Simulation summary

At the r2SCAN level, an O atom (bonded to 2 Ga and 1 Zn; 2.73 Å from the defect) at interstitial H (charge -1; as H on metal; nearest metals Ga at 1.5 Å, Ga at 2.5 Å, Ga at 2.6 Å, Zn at 3.2 Å and Ga at 3.4 Å) in underdense amorphous InGaZnO4 of density 5.53 g/cm³ (remark: not checked against measurements; a learned potential made the glass; usually not the lowest form at this charge; includes a lasting rearrangement of the glass; without the cell's charged background, about 0.2 eV higher per unit of positive charge; with the core hole its sign may differ) shows an initial-state O 1s binding-energy shift (relative to its element's mean in the defect-free film) of -0.04 eV and an initial-state O 1s binding-energy shift (relative to the same atom without the defect) of -0.08 eV.
At the B2GP-PLYP-D3(BJ)//ωB97X-D3(BJ) level, gaseous MoCl3(OEt) (name: trichloro(ethoxo)molybdenum) (remark: not checked against measurements) shows a vertical ionization energy of 8.01 eV, an adiabatic ionization energy of 7.71 eV, a vertical electron affinity of 1.25 eV, an adiabatic electron affinity of 2.24 eV and an anion vertical detachment energy of 3.06 eV.
At the r2SCAN level, wurtzite GaN with Sc on 50% of the cation sites ((0001) film at -3% biaxial strain, one quasi-random Ga24Sc24N48 cell, single domain) (remark: not checked against measurements) shows a piezoelectric constant e33 of 1.22 C/m², a piezoelectric constant e31 of -0.64 C/m², a piezoelectric constant e15 of -0.36 C/m² and a piezoelectric constant e31,f of a clamped film of -1.32 C/m².
According to scalar-relativistic ωB97M-V, an isolated K⁰–V⁰ atom pair (lowest electronic state found, head-on collision, vs. center-of-mass energy) (remark: not checked against measurements) has a distance of closest approach (at 1 eV) of 2.113 Å, a distance of closest approach (at 3 eV) of 1.828 Å, a distance of closest approach (at 10 eV) of 1.524 Å, a distance of closest approach (at 30 eV) of 1.246 Å, a distance of closest approach (at 100 eV) of 0.942 Å and a distance of closest approach (at 300 eV) of 0.709 Å.
According to r2SCAN, a Zn atom (bonded to 4 O at 1.91 to 2.07 Å) in amorphous indium gallium zinc oxide with an atomic ratio of In:Ga:Zn = 5:1:3 (defect-free, melt-quenched sample 1) (remark: such values missed their lab check; a learned potential made the glass) has a quadrupole coupling C_Q of ⁶⁷Zn of -23.0 MHz and a field-gradient asymmetry η of 0.47.
At the PBE0-D3(BJ) level, the gas-phase reaction YCl3(OH2) → YCl3 + H2O shows a Y-O distance to the leaving ligand in the reactant of 2.341 Å, a total Wiberg-Mayer bond order to the leaving ligand of 0.35, a relaxed force constant of the bond that breaks of 87 N/m, a Bader charge on the leaving ligand in the reactant of 0.05 e and an electronic dissociation energy to unrelaxed fragments of 122 kJ/mol.
According to HSE06, a single N-for-O substitution in amorphous-phase Ga2O3 (site: O, original bonds: O–Ga 1.84 Å, O–Ga 1.84 Å, O–Ga 1.91 Å) (remark: a learned potential made the glass; not checked against measurements, and a related check on crystals missed; a single hole may be bound too weakly; one site in one model; may include the glass's own relaxation) has an effective correlation energy U of 0.83 eV.
According to ωB97M-V//ωB97X-D3(BJ), the gas-phase dissociation Si(O)MeF → SiOF + CH3 (remark: not checked against measurements) has a bond dissociation energy at 0 K of 3.81 eV.